Crystal, Symmetry, Case, Functional, Remark, Result
tetragonal CaNi2As2, No. 139, -, SCAN, doubtful: it includes the strain energy of another functional's geometry, heat of formation -0.72 eV/atom
rhombohedral Sr4N2HBr, No. 166, -, PBEsol, without LO-TO splitting, ω_max(Γ) 747 cm⁻¹
rhombohedral Hf3Ta3Sn2, No. 155, -, PET-OMat-S (machine-learned potential), -, isotropic aggregate VS 1.521 km s⁻¹; elastic-constant Debye temperature TD 187.5 K
rhombohedral RbNbO3, No. 160, lattice fixed to that of KNbO3, HSE06, -, theoretical bandgap energy 3.86 eV
orthorhombic Fr2Mn2Br5Cl, No. 38, -, PBEsol, not the ground state, longitudinal wave velocity of the polycrystalline aggregate 2.117 km s⁻¹; isotropic aggregate VS 1.103 km s⁻¹; elastic-constant Debye temperature TD 116.0 K
rhombohedral In2Al2PSb3, No. 160, -, HSE06, -, elastic-constant Debye temperature TD 261.0 K
tetragonal La2W4Si3GeC2, No. 107, -, MS1, -, heat of formation -0.30 eV/atom
tetragonal Be2ZnSe2Te, No. 119, -, r²SCAN+SOC, -, cell volume per atom 20.8 Å³ per atom
rhombohedral ScGaZnO4, No. 160, "+1.5% (0001) biaxial strain, out-of-plane dimension fixed", PBEsol, -, theoretical bandgap energy 2.31 eV
Cu2B2S3Se, C2, "+2% biaxial strain in the (001) plane, other dimensions held", HSE06, -, theoretical minimum direct energy gap 2.674 eV
TiMo2, Cmmm, -, PBEsol, -, elastic-constant Debye temperature TD 332.9 K
monoclinic LaNbSe4, No. 13, -, r²SCAN, -, lowest zone-centre optic mode frequency (negative when imaginary) 43.42 cm⁻¹